- Mg2PdZr (space group F-43m, no. 216): DFT-r2SCAN optical dielectric constant (real part, 633 nm) 4.7, imaginary part of the dielectric constant at a wavelength of 633 nm 29
- Ca3Ni8Cu (space group R3m): DFT-r2SCAN Ni 3d PDOS per atom integrated over occupied states 9.0, mean energy of the filled nickel 3d states measured from the Fermi level -1.71 eV, Cu 3d PDOS per atom integrated over occupied states 9.8, mean energy of the filled copper 3d states measured from the Fermi level -2.39 eV